Compound; Case; Theory; Remark; Principal ²⁹Si hyperfine value (smallest in size) [MHz]; Principal ²⁹Si hyperfine value (middle in size) [MHz]; Principal ²⁹Si hyperfine value (largest in size) [MHz]
c-elemental silicon; tungsten at a substitutional site, charge 0, spin 1, about Td symmetry, nucleus: Si with 4 Si at 2.36 Å, 3.88 Å from the atom with the most spin, mean of 12 alike; HSE06; the isotropic part lacks core polarization; -16.1; -16.1; -19.4